Simulation summary

[r2SCAN] rutile tin dioxide (P4_2/mnm), Ru_Sn, in its lowest form at each charge (remark: the supercell may bias an open shell's anisotropy; not checked against measurements): slope of the formation energy with tensile biaxial strain in the (001) plane (charge 0) = 81 meV/%, slope of the formation energy with tensile strain under uniaxial stress along [100] (charge 0) = 16 meV/%
[HSEsol] sapphire (alumina), H_i-v_Al associate, in its lowest form at each charge (remark: the supercell may bias an open shell's anisotropy; not checked against measurements): slope of the formation energy with tensile biaxial strain in the (001) plane (charge -1, Fermi level at the valence band top) = -123 meV/%, slope of the formation energy with tensile strain under uniaxial stress along [100] (charge -1, Fermi level at the valence band top, minimum over orientations) = -51 meV/%, slope of the formation energy with tensile strain under uniaxial stress along [100] (charge -1, Fermi level at the valence band top, maximum over orientations) = -29 meV/%
[r2SCAN] ordered Hf0.5Zr0.5O2 (Pc), Mn_Hf, an ordered alloy, in its lowest form at each charge (remark: the supercell may bias an open shell's anisotropy; not checked against measurements): slope of the formation energy with tensile biaxial strain in the (001) plane (charge -1, Fermi level at the valence band top) = 80 meV/%, slope of the formation energy with tensile strain under uniaxial stress along [100] (charge -1, Fermi level at the valence band top) = 27 meV/%
[DD-r2SCAN] β-Ga2O3 (C2/m), Na on Ga's site, in its lowest form at each charge (remark: the supercell may bias an open shell's anisotropy; not checked against measurements): slope of the formation energy with tensile biaxial strain in the (001) plane (charge -1, Fermi level at the valence band top) = -175 meV/%, slope of the formation energy with tensile strain under uniaxial stress along [100] (charge -1, Fermi level at the valence band top) = -40 meV/%
[HSE06] cubic indium oxide, Ir_In, in its lowest form at each charge (remark: the supercell may bias an open shell's anisotropy; not checked against measurements): slope of the formation energy with tensile biaxial strain in the (001) plane (charge +1, Fermi level at the valence band top, minimum over orientations) = 51 meV/%, slope of the formation energy with tensile biaxial strain in the (001) plane (charge +1, Fermi level at the valence band top, maximum over orientations) = 79 meV/%, slope of the formation energy with tensile strain under uniaxial stress along [110] (charge +1, Fermi level at the valence band top, minimum over orientations) = 16 meV/%, slope of the formation energy with tensile strain under uniaxial stress along [110] (charge +1, Fermi level at the valence band top, maximum over orientations) = 32 meV/%
[DD-r2SCAN] β-silicon nitride, Tc_Si, in its lowest form at each charge (remark: the supercell may bias an open shell's anisotropy; not checked against measurements): slope of the formation energy with tensile biaxial strain in the (001) plane (charge +1, Fermi level at the valence band top) = -138 meV/%, slope of the formation energy with tensile strain under uniaxial stress along [100] (charge +1, Fermi level at the valence band top, minimum over orientations) = -92 meV/%, slope of the formation energy with tensile strain under uniaxial stress along [100] (charge +1, Fermi level at the valence band top, maximum over orientations) = 3 meV/%
[DD-r2SCAN] α-quartz germanium dioxide (P3_121), B_Ge, in its lowest form at each charge (remark: the supercell may bias an open shell's anisotropy; not checked against measurements): slope of the formation energy with tensile biaxial strain in the (001) plane (charge 0) = 30 meV/%, slope of the formation energy with tensile strain under uniaxial stress along [100] (charge 0, minimum over orientations) = 1 meV/%, slope of the formation energy with tensile strain under uniaxial stress along [100] (charge 0, maximum over orientations) = 30 meV/%
[DD-r2SCAN] α-quartz silica, Tc_Si, in its lowest form at each charge (remark: the supercell may bias an open shell's anisotropy; not checked against measurements): slope of the formation energy with tensile biaxial strain in the (001) plane (charge -1, Fermi level at the valence band top) = -118 meV/%, slope of the formation energy with tensile strain under uniaxial stress along [100] (charge -1, Fermi level at the valence band top, minimum over orientations) = -74 meV/%, slope of the formation energy with tensile strain under uniaxial stress along [100] (charge -1, Fermi level at the valence band top, maximum over orientations) = -13 meV/%
[DD-r2SCAN] B1 magnesium oxide, Os_Mg, in its lowest form at each charge (remark: the supercell may bias an open shell's anisotropy; not checked against measurements): slope of the formation energy with tensile biaxial strain in the (001) plane (charge +2, Fermi level at the valence band top, minimum over orientations) = -93 meV/%, slope of the formation energy with tensile biaxial strain in the (001) plane (charge +2, Fermi level at the valence band top, maximum over orientations) = -75 meV/%, slope of the formation energy with tensile strain under uniaxial stress along [110] (charge +2, Fermi level at the valence band top, minimum over orientations) = -44 meV/%, slope of the formation energy with tensile strain under uniaxial stress along [110] (charge +2, Fermi level at the valence band top, maximum over orientations) = -35 meV/%
[DD-r2SCAN] monoclinic hafnium oxide (P2_1/c), v_O-Mg_Hf associate, in its lowest form at each charge (remark: the supercell may bias an open shell's anisotropy; a doubtful electronic state; not checked against measurements): slope of the formation energy with tensile biaxial strain in the (001) plane (charge -1, Fermi level at the valence band top) = 2 meV/%, slope of the formation energy with tensile strain under uniaxial stress along [100] (charge -1, Fermi level at the valence band top) = -56 meV/%
[DD-r2SCAN] hexagonal lanthanum oxide, Fe_La, in its lowest form at each charge (remark: the supercell may bias an open shell's anisotropy; not checked against measurements): slope of the formation energy with tensile biaxial strain in the (001) plane (charge +2, Fermi level at the valence band top) = 167 meV/%, slope of the formation energy with tensile strain under uniaxial stress along [100] (charge +2, Fermi level at the valence band top, minimum over orientations) = 16 meV/%, slope of the formation energy with tensile strain under uniaxial stress along [100] (charge +2, Fermi level at the valence band top, maximum over orientations) = 64 meV/%
[DD-r2SCAN] rhombohedral LaAlO3 (R-3c), Mg on Al's site, in its lowest form at each charge (remark: rough, as the host's stress is far from linear; the supercell may bias an open shell's anisotropy; not checked against measurements): slope of the formation energy with tensile biaxial strain in the (001) plane (charge 0) = -209 meV/%, slope of the formation energy with tensile strain under uniaxial stress along [100] (charge 0, minimum over orientations) = -51 meV/%, slope of the formation energy with tensile strain under uniaxial stress along [100] (charge 0, maximum over orientations) = -48 meV/%